Q: What does rev-vdW-DF2 give for the reaction Al(acac)Cl* → AlCl* + acac* on Al/Rh-terminated RhAl(110) (acac: acetylacetonate) (remark: this method puts whole depositions too far uphill)?
A: The reaction energy with each species adsorbed separately is 0.89 eV.

Q: What does r2SCAN on r2SCAN+rVV10 geometries give for a C atom (in C2H5; bonded to 3 H and C) of reacted ZnEt2 (split into C2H5Zn (on Ge) and C2H5 (on Ge)) on bare Ge(100) slab with p(2×2) dimer buckling (adsorbed at a surface density of 0.78 × 10¹⁴ per cm²) (remark: other products may be lower)?
A: The ground-state Bader charge of C is -0.02 e, the Q_Bader of C (final state, incl. core-hole charge) is -1.10 e and the core-hole-induced increase in the adsorbate's Bader electron count (overestimates CT) is 0.20.

Q: What does optB88-vdW//rev-vdW-DF2 give for SiCl2N(C(CH3)(NCH(CH3)2))(CH(CH3)2)* → SiClN(C(CH3)(NCH(CH3)2))(CH(CH3)2)* + Cl* on the Co/Si-terminated CoSi2(110) surface (remark: the same calculation in rev-vdW-DF2 missed its lab check; the saddle has no imaginary mode on a rigid slab)?
A: The Ea from the adsorbed reactant is 0.34 eV.

Q: What does HSE06-D3(BJ)//r2SCAN+rVV10 with a CCSD(T) cluster correction give for the etch step (*O)SiF3 + NH3(g) → *OH + SiF3(NH2)(g) (NH3 breaking the last Si-O back bond; once the site has reacted with 1 HF) on hydroxylated α-quartz SiO2(0001) (9.7 geminal silanols/nm²) (simulation box with 1.44 nm² in-plane area) (remark: not checked against measurements)?
A: The binding energy of the reactant to the surface (negative if bound) is -0.76 eV, the ΣE(isolated products) − ΣE(isolated reactants) is 0.88 eV and the ΔE (separated reactants → adsorbed products) is 0.07 eV.

Task: estimate the HSE06 + transition-state theory with r2SCAN prefactors result for hydrogen interstitial (H_i) in a-In-Ga-Zn-O with In:Ga:Zn = 1:2:1 (simulation cell of 171 atoms, sample ID 3) (remark: a learned potential made the glass; the activation energy is too high, to judge by measurements).
Answer: log10 of the defect diffusion coefficient in cm²/s for charge state +1 at 100 °C -18.2, log10 of the defect diffusion coefficient in cm²/s for charge state +1 at 200 °C -14.6, log10 of the defect diffusion coefficient in cm²/s for charge state +1 at 300 °C -12.2 and log10 of the defect diffusion coefficient in cm²/s for charge state +1 at 400 °C -10.6

Task: estimate the ωB97M-V//ωB97X-D3(BJ) result for gaseous MoCpF2⁻ (triplet, anion of: (cyclopentadienyl)difluoromolybdenum).
Answer: ΔE(triplet → singlet) excluding zero-point energy 0.22 eV and ΔE_elec (quintet − triplet) 0.49 eV

Q: What does r2SCAN give for an O_{i}-O_{i} pair in 4H-silicon carbide (4H polytype, charge 0, Cs symmetry, atom: the defect's O with the shorter distance to its nearest C, with 1 C and 1 Si as neighbours)?
A: The C-O-Si angle is 101 degrees.

Q: What does HSE06 on r2SCAN geometries give for an O atom (bonded to 3 In and 1 Zn at 1.95 to 2.43 Å) in amorphous In-Ga-Zn oxide (In:Ga:Zn = 10:1:1) (defect-free, quenched sample 3) (remark: such values missed their lab check; a learned potential made the glass)?
A: The nuclear quadrupole coupling constant C_Q of ¹⁷O is 3.28 MHz.